{"compound": "Cu6Sn5", "space_group": "C2/c", "system": "η′-phase structure, axes b < c < a, β = 98°, in shear on (110) along [-110], other stresses relaxed", "method": "r2SCAN", "remark": "not checked against measurements; earlier instabilities weren't tested", "engineering shear strain at the peak stress [%]": 19.2}